Task: estimate the r2SCAN+U result for CoFeSbO6 (space group P-31c, no. 163).
Answer: hole mass (in the ab plane) 3.4 m_e and hole mass (along c) 1.5 m_e